PaNpO₆ (space group No. 139), Mössbauer signal from 237Np nuclei
functional: r2SCAN
Np Mössbauer shift δ (w.r.t. NpAl₂): -81 mm/s
electric quadrupole interaction parameter eQV_zz for neptunium: -97.69 mm/s
EFG tensor eigenvalue V_zz for Np: -49.9 ×10²¹ V/m²
asymmetry parameter η of the Np EFG tensor: 0.00

Bi₂HgNpO₈ (space group No. 65), Mössbauer signal from 237Np nuclei
functional: r2SCAN
Np Mössbauer shift δ (w.r.t. NpAl₂): -80 mm/s

TlNpNbO₆ (space group No. 163), Mössbauer signal from 237Np nuclei
functional: r2SCAN
Np Mössbauer shift δ (w.r.t. NpAl₂): -57 mm/s

K₂CrNpSe₄ (space group No. 10), Mössbauer signal from 237Np nuclei
functional: r²SCAN+rVV10
Np Mössbauer shift δ (w.r.t. NpAl₂): 15 mm/s

Rb₂TlNpF₈ (space group No. 119), Mössbauer signal from 237Np nuclei
functional: r2SCAN
Np Mössbauer shift δ (w.r.t. NpAl₂): -34 mm/s

LiNpBr₅ (space group No. 15), Mössbauer signal from 237Np nuclei
functional: r2SCAN
Np Mössbauer shift δ (w.r.t. NpAl₂): 0.00 mm/s

Na₃Ce₂NpS₆ (space group No. 12), Mössbauer signal from 237Np nuclei
functional: r2SCAN
Np Mössbauer shift δ (w.r.t. NpAl₂): 21 mm/s

K2FeNpO6 (space group Fm-3m), 237Np Mössbauer spectrum
functional: r2SCAN
Np Mössbauer shift δ (w.r.t. NpAl₂): -79 mm/s